Simulation summary

HfSiO4 (Cmmm)
functional: r2SCAN+rVV10
theoretical smallest direct gap: 2.458 eV

Ti2Hf2VN5 (I4mm)
functional: PET-OMat-S (machine-learned potential)
elastic constant C44: 104.6 GPa
Poisson's ratio (Hill average): 0.267
longitudinal speed of sound in a polycrystal: 6.954 km/s
transverse speed of sound in a polycrystal: 3.923 km/s
elastic Debye temperature: 594.1 K

LiBiOS (P4/nmm)
functional: DFT-LDA
elastic constant C13: 48.68 GPa
elastic constant C33: 95.53 GPa
elastic constant C44: 40.11 GPa
Poisson's ratio (Hill average): 0.269

Ba2ZnS3 (Pnma)
functional: WC
electron effective mass: 0.53 electron masses

HfGeO4 (I-4m2)
functional: GW (G0W0 from PBE)
theoretical smallest direct gap: 4.785 eV

ordered Mg0.5Hg0.5Se (P63mc)
functional: PET-MAD-S 1.6 (machine-learned potential)
remark: without LO-TO splitting
highest zone-center phonon: 311 cm⁻¹

V3Ta2Si3 (Ibam)
functional: DFT (PBE)
formation energy: -0.57 eV per atom

SnCdCu2O4 (I4mm)
functional: LDA+U
theoretical band gap: 0.00 eV